First-principles data

Task: estimate the r²SCAN+rVV10 result for a (001)-oriented Rb2CuHS2 surface (P21/m, #11) (terminated at a different atomic plane).
Answer: E_surf 0.18 J/m^2

Task: estimate the r²SCAN+rVV10 result for the (110) surface of Sc2OsZn (Fm-3m).
Answer: E_surf 1.92 J/m^2

Q: What does r²SCAN+rVV10 give for the (102) surface of CsTlF2 (Pmmn)?
A: The E_surf is 0.28 J/m^2.

Task: estimate the DFT-PBE result for a (100)-oriented La3IrIn surface (Pm-3m, #221).
Answer: E_surf 0.56 J/m^2

Task: estimate the r²SCAN+rVV10 result for the (111) surface of LaNi4Pb (F-43m).
Answer: E_surf 1.49 J/m^2

Q: What does DFT (r2SCAN) give for a (100)-oriented CaScGe2 surface (P21/m, #11)?
A: The E_surf is 1.06 J/m^2.

Task: estimate the DFT (r2SCAN) result for a (0001)-oriented CsLaCu2Sb2 surface (P-3m1, #164) (terminated at a different atomic plane).
Answer: E_surf 0.62 J/m^2

Task: estimate the r²SCAN+rVV10 result for a (210)-oriented rocksalt tantalum mononitride surface (remark: perhaps lowered by a distortion).
Answer: E_surf 1.89 J/m^2

Task: estimate the DFT (r2SCAN) result for a (111)-oriented copper monosulfide surface (F-43m, #216).
Answer: E_surf 0.59 J/m^2

Task: estimate the DFT-PBE result for the (010) surface of HfSiTe (Cmcm).
Answer: E_surf 0.01 J/m^2

Task: estimate the DFT (r2SCAN) result for a (01-12)-oriented K3Bi4Te8 surface (R-3m, #166).
Answer: E_surf 0.09 J/m^2

Task: estimate the DFT-PBE result for the (001) surface of CsNi2Si2 (I4/mmm) (another cut, no spin).
Answer: E_surf 0.53 J/m^2

Task: estimate the DFT-PBE result for the (101) surface of K2Au (I4/mcm) (remark: perhaps lowered by a distortion).
Answer: E_surf 0.14 J/m^2

Q: What does DFT (r2SCAN) give for a (100)-oriented LaNi4In surface (F-43m, #216) (NM calculation)?
A: The E_surf is 1.30 J/m^2.

Q: What does DFT-PBE give for a (210)-oriented LiYSn surface (F-43m, #216)?
A: The E_surf is 0.75 J/m^2.

Task: estimate the r²SCAN+rVV10 result for a (100)-oriented InPS4 surface (I-4, #82).
Answer: E_surf 0.45 J/m^2

Task: estimate the r²SCAN+D4 result for the (001) surface of CdI (C2/m).
Answer: E_surf 0.20 J/m^2

Task: estimate the DFT (r2SCAN) result for a (001)-oriented PbFCl-type NdSeF surface.
Answer: E_surf 0.44 J/m^2

Q: What does r²SCAN+rVV10 give for a (10-10)-oriented Na2PtC2 surface (P-3m1, #164)?
A: The E_surf is 0.44 J/m^2.

Q: What does r²SCAN+rVV10 give for a (0001)-oriented ZrSn2S6 surface (P-31m, #162)?
A: The E_surf is 0.13 J/m^2.

Q: What does r²SCAN+rVV10 give for the (20-1) surface of Ce2N2Te (C2/m)?
A: The E_surf is 0.77 J/m^2.

Q: What does DFT-PBE give for the (111) surface of delta-YH2 (Fm-3m)?
A: The E_surf is 0.77 J/m^2.

Task: estimate the DFT (r2SCAN) result for a (110)-oriented BaLa2PdO5 surface (P4/mbm, #127).
Answer: E_surf 1.27 J/m^2

Q: What does r²SCAN+rVV10 give for a (0001)-oriented CaSn2Cl6 surface (R-3m, #166)?
A: The E_surf is 0.09 J/m^2.

Q: What does DFT (r2SCAN) give for a (211)-oriented LaRu3C surface (Pm-3m, #221)?
A: The E_surf is 2.02 J/m^2.

Task: estimate the DFT-PBE result for a (100)-oriented YAc3 surface (Pm-3m, #221).
Answer: E_surf 0.71 J/m^2

Task: estimate the DFT (r2SCAN) result for a (10-11)-oriented Ba2Rh3Pt surface (R-3m, #166).
Answer: E_surf 0.92 J/m^2

Task: estimate the r²SCAN+rVV10 result for a (001)-oriented SrY2IrPt surface (Pmmn, #59).
Answer: E_surf 0.45 J/m^2

Q: What does r²SCAN+rVV10 give for a (011)-oriented thorium ditelluride surface (Immm, #71)?
A: The E_surf is 0.40 J/m^2.

Q: What does r²SCAN+rVV10 give for a (100)-oriented KAcRh4As4 surface (Cmmm, #65) (terminated at a different atomic plane)?
A: The E_surf is 0.88 J/m^2.

Q: What does DFT (r2SCAN) give for a (001)-oriented calcium nickel nitride surface (P42/mmc, #131) (another termination, nonmagnetic calculation)?
A: The E_surf is 1.79 J/m^2.

Q: What does DFT (r2SCAN) give for a (011)-oriented CaAgSi surface (Imm2, #44)?
A: The E_surf is 0.77 J/m^2.